First-principles data

When a (100)-oriented Sn₃FeCa surface in No. 107 (film thickness 4.7 Å) is calculated with GGA-PBEsol, the work function is 4.04 eV. We ran HISS on a (110)-oriented FeMoTi₂ surface in No. 123 (film thickness 8.5 Å) and found that its work function is 4.47 eV. We ran GGA-PBEsol on a (100)-oriented Mn₄HfAs₂ surface in No. 136 (film thickness 6.9 Å) (remark: doubtful) and found that its work function is 4.29 eV. We ran HSE06 hybrid DFT on the (100) surface of Hf2TiN3 in P21/m (5.4 Å film) and found that its work function is 3.85 eV. We ran DFT-LDA on the (10-10) surface of MgCuAs in P63mc (17.7 Å film) and found that its work function is 4.76 eV. When a (0001)-oriented Co₃La₃Sb surface in No. 176 (film thickness 10.6 Å) is calculated with N12, the work function is 2.56 eV. We ran r2SCAN meta-GGA on a (100)-oriented Rh₂CaGeP surface in No. 107 (film thickness 4.0 Å) and found that its work function is 4.11 eV. We ran r2SCAN meta-GGA on a (001) film of La3Y2Au3 (about 11 Å thick (on the ordered crystal's own axes)) and found that its work function is 2.94 eV. When a (110)-oriented Sc₈C₂O surface in No. 12 (film thickness 5.6 Å) is calculated with r2SCAN meta-GGA, the work function is 3.04 eV. We ran HSE06 hybrid DFT on the (110) surface of La5PtZn4 in P4/mmm (5.2 Å film) and found that its work function is 2.72 eV. When the (110) surface of MgScIrNi in F-43m (6.6 Å film) is calculated with vdW-DF3-opt2, the work function is 4.29 eV. We ran r2SCAN meta-GGA on a (101)-oriented PtRh₄Ta₅ surface in No. 123 (film thickness 8.4 Å) and found that its work function is 4.12 eV. When a (110)-oriented Sn₂Au₃Sb surface in No. 15 (film thickness 13.1 Å) is calculated with GGA-PBEsol, the work function is 4.45 eV. When a (112̄0)-oriented PtSrBa surface in No. 156 (film thickness 6.6 Å) is calculated with r²SCAN+D3(BJ), the work function is 2.51 eV. When a 2D form of WNb₃Se₈ in No. 8 (2 ML) is calculated with OFR2, the work function is 5.46 eV. We ran HSE06 hybrid DFT on a (110) surface slab of ZnZrSc₂ (~9 Å thick, indexed on the ordered crystal's axes, outermost Sc replaced by Y) and found that its work function is 3.38 eV. When a (100) surface slab of PtZr₂Si₂Ge (~8 Å thick, indexed on the ordered crystal's axes, outermost Ge replaced by Sn) is calculated with GGA-PBEsol, the work function is 4.23 eV. We ran r2SCAN meta-GGA on the (110) surface of MoNiCu2 in P4mm (3.7 Å film) and found that its work function is 4.54 eV. When a (101̄0)-oriented Sc₈Te surface in No. 189 (film thickness 21.7 Å) is calculated with HSE03, the work function is 3.39 eV. When a (100)-oriented MnZr₂Hf₃ surface in No. 65 (film thickness 4.9 Å) is calculated with TM, the work function is 3.79 eV. When a (001) surface slab of NbTa₁₀ (≈7-Å-thick layer, film plane {510} in the underlying cubic frame, outermost Ta exchanged for V) is calculated with vdW-DF3-opt1, the work function is 3.98 eV. We ran DFT-LDA on a 2D form of ZrHfSe₂Te₂ in No. 6 (4 ML) (remark: doubtful) and found that its work function is 5.25 eV. When a (11-20) film of PdAgSn2 (about 10 Å thick) is calculated with optB88-vdW, the work function is 4.58 eV. We ran r2SCAN meta-GGA on a (112̄0)-oriented NiPtBa₂ surface in No. 160 (film thickness 4.3 Å) (remark: doubtful) and found that its work function is 2.53 eV.